Computed values

We ran r2SCAN on CaLa3O12Rh4 [Pm, monoclinic] and found that its Ca 3d PDOS at E_F (states/eV/Ca atom) is 0.034, its La 5d PDOS at E_F (states/eV/La atom) is 0.047, its La 4f PDOS at E_F (states/eV/La atom) is 0.017, its Rh 4d PDOS at E_F (states/eV/Rh atom) is 1.02 and its O 2p PDOS at E_F (states/eV/O atom) is 0.22.

We ran r2SCAN on CaIn6Sn2 [P-3m1, trigonal] and found that its Ca 3d PDOS at E_F (states/eV/Ca atom) is 0.27, its In 5s PDOS at E_F (states/eV/In atom) is 0.12, its In 5p PDOS at E_F (states/eV/In atom) is 0.28, its Sn 5s PDOS at E_F (states/eV/Sn atom) is 0.074 and its Sn 5p PDOS at E_F (states/eV/Sn atom) is 0.38.

When Al4TaTi5 [P4/mmm, tetragonal] is calculated with r2SCAN, the Ti 3d PDOS at E_F (states/eV/Ti atom) is 0.83, the Ta 5d PDOS at E_F (states/eV/Ta atom) is 0.86 and the Al 3p PDOS at E_F (states/eV/Al atom) is 0.17.

When CoNi2Zn [Pmmm] is calculated with r2SCAN, the Co 3d PDOS at E_F (states/eV/Co atom) is 1.00, the Ni 3d PDOS at E_F (states/eV/Ni atom) is 0.71 and the Zn 3d PDOS at E_F (states/eV/Zn atom) is 0.016.

We ran r²SCAN+U on CoFe2O9Sr3 [C2/m, monoclinic] and found that its Sr 4d PDOS at E_F (states/eV/Sr atom) is 0.001, its Co 3d PDOS at E_F (states/eV/Co atom) is 0.053, its Fe 3d PDOS at E_F (states/eV/Fe atom) is 0.092 and its O 2p PDOS at E_F (states/eV/O atom) is 0.095.

We ran r2SCAN on PdZn4Zr [P6/mmm, hexagonal] and found that its Zr 4d PDOS at E_F (states/eV/Zr atom) is 0.77, its Pd 4d PDOS at E_F (states/eV/Pd atom) is 0.18 and its Zn 3d PDOS at E_F (states/eV/Zn atom) is 0.007.

We ran r2SCAN on AgAu5In [C2/c, monoclinic] and found that its Ag 4d PDOS at E_F (states/eV/Ag atom) is 0.047, its Au 5d PDOS at E_F (states/eV/Au atom) is 0.089, its In 5s PDOS at E_F (states/eV/In atom) is 0.15 and its In 5p PDOS at E_F (states/eV/In atom) is 0.51.

When CaGa3Sr2Zn4 [P-4m2, tetragonal] is calculated with r2SCAN, the Sr 4d PDOS at E_F (states/eV/Sr atom) is 0.66, the Ca 3d PDOS at E_F (states/eV/Ca atom) is 0.60, the Zn 3d PDOS at E_F (states/eV/Zn atom) is 0.011, the Ga 4s PDOS at E_F (states/eV/Ga atom) is 0.026 and the Ga 4p PDOS at E_F (states/eV/Ga atom) is 0.66.

When Cr2C [P-3m1] is calculated with r2SCAN, the Cr 3d PDOS at E_F (states/eV/Cr atom) is 0.99 and the C 2p PDOS at E_F (states/eV/C atom) is 0.11.

We ran r2SCAN on Ga5Ru6Ta [Cmmm, orthorhombic] and found that its Ta 5d PDOS at E_F (states/eV/Ta atom) is 0.20, its Ru 4d PDOS at E_F (states/eV/Ru atom) is 1.11, its Ga 4s PDOS at E_F (states/eV/Ga atom) is 0.015 and its Ga 4p PDOS at E_F (states/eV/Ga atom) is 0.12.

We ran r²SCAN+rVV10 on Br9CaCs3In2 [P-3m1, trigonal] and found that its Ca 3d PDOS at E_F (states/eV/Ca atom) is 0.009, its In 5s PDOS at E_F (states/eV/In atom) is 0.057, its In 5p PDOS at E_F (states/eV/In atom) is 0.006 and its Br 4p PDOS at E_F (states/eV/Br atom) is 0.009.

We ran r2SCAN on CoGd3Ni [C2/m, monoclinic] and found that its Gd 5d PDOS at E_F (states/eV/Gd atom) is 0.77, its Gd 4f PDOS at E_F (states/eV/Gd atom) is 0.026, its Co 3d PDOS at E_F (states/eV/Co atom) is 0.48 and its Ni 3d PDOS at E_F (states/eV/Ni atom) is 0.38.

When IrMn2 [Pnma, orthorhombic] is calculated with r2SCAN, the Mn 3d PDOS at E_F (states/eV/Mn atom) is 0.31 and the Ir 5d PDOS at E_F (states/eV/Ir atom) is 0.49.

When Au3La3Pt [C2/m, monoclinic] is calculated with r2SCAN, the La 5d PDOS at E_F (states/eV/La atom) is 0.87, the La 4f PDOS at E_F (states/eV/La atom) is 0.096, the Pt 5d PDOS at E_F (states/eV/Pt atom) is 0.11 and the Au 5d PDOS at E_F (states/eV/Au atom) is 0.053.

When Cu2Mg3Zn [P4/mmm, tetragonal] is calculated with r2SCAN, the Cu 3d PDOS at E_F (states/eV/Cu atom) is 0.053 and the Zn 3d PDOS at E_F (states/eV/Zn atom) is 0.004.

We ran r2SCAN on AgCa2Mg [P4/mmm, tetragonal] and found that its Ca 3d PDOS at E_F (states/eV/Ca atom) is 0.85 and its Ag 4d PDOS at E_F (states/eV/Ag atom) is 0.028.

We ran r2SCAN on PuRuB4 [Pbam] and found that its Pu 6d PDOS at E_F (states/eV/Pu atom) is 0.16, its Pu 5f PDOS at E_F (states/eV/Pu atom) is 1.32, its Ru 4d PDOS at E_F (states/eV/Ru atom) is 0.32 and its B 2p PDOS at E_F (states/eV/B atom) is 0.067.

When NbMnB4 [Pbam] is calculated with r2SCAN, the Nb 4d PDOS at E_F (states/eV/Nb atom) is 0.66, the Mn 3d PDOS at E_F (states/eV/Mn atom) is 0.76 and the B 2p PDOS at E_F (states/eV/B atom) is 0.083.

We ran r2SCAN on In3Rh4Sc [I4/mmm, tetragonal] and found that its Sc 3d PDOS at E_F (states/eV/Sc atom) is 0.26, its Rh 4d PDOS at E_F (states/eV/Rh atom) is 0.47, its In 5s PDOS at E_F (states/eV/In atom) is 0.015 and its In 5p PDOS at E_F (states/eV/In atom) is 0.23.

We ran r2SCAN on CuHfIn [P63mc, hexagonal] and found that its Hf 5d PDOS at E_F (states/eV/Hf atom) is 0.42, its Cu 3d PDOS at E_F (states/eV/Cu atom) is 0.065, its In 5s PDOS at E_F (states/eV/In atom) is 0.003 and its In 5p PDOS at E_F (states/eV/In atom) is 0.12.

When La2MgSb2 [P4/mbm] is calculated with r²SCAN+rVV10, the La 5d PDOS at E_F (states/eV/La atom) is 0.19, the La 4f PDOS at E_F (states/eV/La atom) is 0.034, the Sb 5s PDOS at E_F (states/eV/Sb atom) is 0.002 and the Sb 5p PDOS at E_F (states/eV/Sb atom) is 0.069.

When Co3Ir [P63/mmc, hexagonal] is calculated with r2SCAN, the Co 3d PDOS at E_F (states/eV/Co atom) is 0.75 and the Ir 5d PDOS at E_F (states/eV/Ir atom) is 0.40.

When Ag4Al2Mg [R-3m, rhombohedral] is calculated with r2SCAN, the Ag 4d PDOS at E_F (states/eV/Ag atom) is 0.051 and the Al 3p PDOS at E_F (states/eV/Al atom) is 0.49.

When Ir2La3Pd2Si4 [Immm, orthorhombic] is calculated with r2SCAN, the La 5d PDOS at E_F (states/eV/La atom) is 0.94, the La 4f PDOS at E_F (states/eV/La atom) is 0.099, the Ir 5d PDOS at E_F (states/eV/Ir atom) is 0.27, the Pd 4d PDOS at E_F (states/eV/Pd atom) is 0.21 and the Si 3p PDOS at E_F (states/eV/Si atom) is 0.47.